Computed values

TaCuZn2, (110) film, about 8 Å thick
functional: LDA (VWN)
electronic density of states near the Fermi level (within about 0.2 eV): 0.454 states/eV per atom

MgZr₅In₆ in P1̄, no. 2, neutral interstitial indium (Inᵢ), pure-element reservoirs, 24-atom supercell
functional: r2SCAN meta-GGA
defect formation energy: 2.23 eV